Calculated properties

- ZrGeO4 (I-4m2): SevenNet-l3i5+D3(BJ) (machine-learned potential) min. optical phonon freq. at Γ (imag. as negative) 130.2 cm-1
- ordered Hg0.6Zn0.4S (R3m): rMS-RPBEl (remark: doubtful: it includes the strain energy of another functional's geometry) E_f -0.3 eV/atom
- NbAuMg intermetallic (P63/mmc): HISS theoretical energy gap 0.0 eV
- calcium molybdenum oxide (Ca3Mo2O7) (I4/mmm): HSE06 mean density of states in a window of roughly ±0.4 eV centred on EF 0.307 states/eV per atom
- scandium cobalt carbide (ScCoC2) (Amm2): PBEsol cell volume per atom 10 Å3/atom
- Ca3In2O5Se (P4/mmm): SevenNet-0 (machine-learned potential) E_f -2.0 eV/atom
- TiMoFe intermetallic (Imma): PBEsol E_f -0.1 eV/atom
- Mn3FePdNi3 intermetallic (P4mm): PBEsol mean density of states in a window of roughly ±0.2 eV centred on EF 0.751 states/eV per atom, spin polarization near the Fermi level -55.98 %, maximum local spin moment 3.596 μ_B
- TiWPt2Al4 intermetallic (Pmm2): EAM (force field) polycrystalline shear modulus in the Voigt-Reuss-Hill approximation 31.70 GPa, E_VRH 87.48 GPa, Poisson's ratio νH in the Hill approximation 0.380, polycrystalline longitudinal sound velocity 4.197 km s⁻¹, vt (polycrystal) 1.847 km s⁻¹, Debye temperature ΘD from the average sound velocity 244.8 K
- LiCuAg3Zn4 intermetallic (Imm2): PBEsol mean density of states in a window of roughly ±0.2 eV centred on EF 0.268 states/eV per atom
- Rb2PdH6 (Fm-3m), -1% biaxial strain in the (001) plane: MGGAC theoretical energy gap 4.2 eV
- CH7P7Se4 (Pc): LDA orientationally averaged effective hole mass (harmonic average) 1.390 m₀
- lead tungsten oxide (PbWO4) (I41/amd): r²SCAN K0 72 GPa [experiment: PbWO4 (scheelite type, I41/a): bulk modulus = 64 GPa (high-pressure unit-cell compression)]
- HfZr2S5Te (P1), P1 order with 44% unlike pairs: LDA (remark: doubtful: it includes the strain energy of another functional's geometry) E − E(P1 order, 67% unlike pairs) 0.349 meV atom⁻¹
- NiAuSn2 intermetallic (P21/m): PBEsol (remark: without LO-TO splitting) ω_max(Γ) 192 cm-1
- Mn2CoFe3 intermetallic (Cmmm): MEAM (force field) min. optical phonon freq. at Γ (imag. as negative) 127.2 cm-1
- Tl2ZnF4 (I4/mmm): r²SCAN CBM effective mass 0.46 m₀
- Ag3P11 (Cm): HSE06 d_min(Ag–first shell) 2.496 Å, longest Ag–neighbour distance in the first coordination sphere 2.631 Å
- LiVOsSn intermetallic (F-43m): r²SCAN min. optical phonon freq. at Γ (imag. as negative) 172.8 cm-1
- rubidium lanthanum yttrium telluride (Rb2LaYTe4) (P2/m): SevenNet-0 (machine-learned potential) K0 21 GPa
- CrPt5 intermetallic (P4/mmm), +1% biaxial strain in the (001) plane: PET-OMat-S (machine-learned potential) total energy per atom referenced to zero strain 2.218 meV atom⁻¹, average in-plane normal stress (+ tensile, − compressive) 2.290 GPa
- Hf2SiPTe2 (P-4m2): r²SCAN+rVV10 ρ 8.363 g/cm3, mean nearest-neighbour distance 2.742 Å, lattice parameter a 3.646 Å, c lattice constant 10.03 Å, mean distance between the hafnium site and the 8 closest atoms 2.824 Å
- zinc tungsten sulfide (ZnWS4) (C2/c): AK13 (remark: doubtful) orientationally averaged effective hole mass (harmonic average) 0.388 m₀
- Mo2O2ICl7 (P1), at 2 GPa: r²SCAN+rVV10 lattice parameter a 6.057 Å, b 6.241 Å, c lattice constant 7.820 Å, ρ 3.776 g/cm3, mean nearest-neighbour distance 2.128 Å, d_min(Cl–first shell) 2.285 Å
- Au8Zn2Mg intermetallic (C2/m): r²SCAN min. optical phonon freq. at Γ (imag. as negative) 32.09 cm-1
- strontium hafnium oxide (Sr4Hf3O10) (I4/mmm): r²SCAN CBM effective mass 0.51 m₀
- chalcopyrite CuAlSe2, +1.5% biaxial strain in the (100) plane: MS-B86bl orientationally averaged effective hole mass (harmonic average) 0.446 m₀, total energy per atom referenced to zero strain 2.341 meV atom⁻¹, average in-plane normal stress (+ tensile, − compressive) 1.337 GPa
- ZrFe6Ge4Si2 (P6/mmm): r²SCAN (remark: doubtful: this method may have relaxed the cell to another structure than the given one) mean density of states in a window of roughly ±0.4 eV centred on EF 0.477 states/eV per atom, maximum local spin moment 2.359 μ_B
- chalcopyrite CdSiAs2: WC theoretical energy gap 0.5 eV [experiment: band gap = 1.6 eV]
- CaMg5GaSn intermetallic (C2/c): PBEsol E_f -0.2 eV/atom
- lithium copper bromide (Li4CuBr5) (R3m): MS2 (remark: doubtful: it includes the strain energy of another functional's geometry) E_f -1.4 eV/atom
- HgIn4Sb4Se (R3m), +0.8% uniaxial strain along [11-20]: SOGGA total energy per atom referenced to zero strain 0.265 meV atom⁻¹, uniaxial stress σ (positive in tension) 0.367 GPa